First-principles data

Calculations on the (110) surface plane of KLiZnTe<sub>2</sub> (C2/m) (8.3 Å thick film) with N12-SX yield a calculated band gap of 2.9 eV.